DFT results

w-indium mononitride, palladium interstitial (Pd_i)
functional: DD-RSH-CAM
distance between Pd and its nearest neighbor N in the +2 charge state: 2.26 Å
distance between Pd and its nearest neighbor N in the +1 charge state: 1.99 Å